Calculated properties

Within B3LYP, rhombohedral Pt7RhO15F in R3 is found to have a computed band gap of 0.71 eV.
Fe5Ge in P-3m1 was studied in r²SCAN, where its volume equals 12.0 Å³/atom.
tetragonal BaSrHf2Pd4 in P4/mmm was studied in GGA-PBEsol, where its volume equals 21.6 Å³/atom.
triclinic NaSr4GdYAl(BO3)6 in P1 was studied in r²SCAN, where its shear modulus equals 46 GPa.